Crystal; Space group; Case; Method; Remark; Result
yttrium-doped AlN, rocksalt phase, doping level 4.17% of cation sites; -; relaxed lattice parameters and positions (zero stress), one Al46Y2N48 SQS, no configurational averaging; LDA; not checked against measurements; lattice constant a 4.059 Å
c-BAs; -; nearest-neighbor H_i–H_i pair, charge 0, C3v symmetry, local vibrational mode: the highest of 6, mainly a stretch of B-H; r2SCAN; the cell may be too small; "anharmonic fundamental wavenumber (along this mode alone) 2519 cm-1; anharmonic first-overtone wavenumber 4935 cm-1; anharmonic fundamental wavenumber (with D in place of H) 1863 cm-1; anharmonic H/D wavenumber ratio 1.352; anharmonic change of the wavenumber (from the harmonic one) -3.9 %"
a free-standing (100) film of 6 cation layers cut from non-polar orthorhombic (Pbcn) ZrO2; -; indexed on a 5.0 × 5.6 × 5.2 Å cell, at +3% biaxial strain, bare; one-shot HSE06 on r2SCAN+rVV10 orbitals and geometries; "not checked against measurements; the Pbcn crystal isn't quite a minimum; the k-mesh can miss a band edge"; electron affinity (from the bulk band edge, mean of both faces) 2.56 eV
MoSi2; I4/mmm; C11b structure, uniaxial strain perpendicular to (100), in-plane lattice parameters fixed; PBEsol; past the first instability in r2SCAN; "true tensile stress (at 18% tensile strain) 42.7 GPa; true tensile stress (at 21% tensile strain) 43.0 GPa; true tensile stress (at 24% tensile strain) 42.4 GPa; true tensile stress (at 27% tensile strain) 41.4 GPa"
Cl atom transfer from adsorbed SiBrCl3 to the Si-terminated (112) surface of tetragonal WSi2, leaving SiBrCl2*; -; -; RPBE//rev-vdW-DF2; "a lower path, on which other bonds change too, may exist; the reactant is unbound in this method, so this means little"; activation barrier from the adsorbed reactant 0.85 eV
amorphous Al2O3 with 7.2 OH/nm²; -; reaction Hf(MeCp)2Me(OMe) → Hf(MeCp)2(OMe)* + Me* (Hf(MeCp)2Me(OMe) = methoxo(methyl)bis(methylcyclopentadienyl)hafnium), 2.22 nm² periodic slab model; optB88-vdW//r2SCAN+rVV10; "not checked against measurements; one patch of a glass that a learned potential made; other bonds change too; the slab has a lower form"; reaction energy (from the separated reactants to the adsorbed products) -0.80 eV
bare Si(100), with buckled dimers (p(2×2)); -; reaction AlMe3 → AlMe2* + Me* (dissociative adsorption), computational cell spanning 1.18 nm^2; r2SCAN+rVV10; its k-points omit Γ, so the gap may be too wide; "calculated gap of the thin slab with its surface states (before the step) 0.44 eV; calculated gap of the thin slab with its surface states (with the products adsorbed) 0.66 eV"
nonpolar o-phase (Pbcn) Hf0.5Zr0.5O2 (101) film with 5 layers of metal ions and vacuum on both sides; -; orientation given in the axes of a 4.9 × 5.7 × 5.2 Å cell, Hf planes alternating with Zr planes, both faces clean; LDA on r2SCAN+rVV10 geometries; "not checked against measurements; it may have no barrier to the lower form; only metastable"; "surface energy (mean of both faces) 1.75 J/m2; energy relative to the bulk monoclinic (P21/c) phase 1088.8 meV per cation; magnitude of the difference between its faces' vacuum levels 0.34 eV"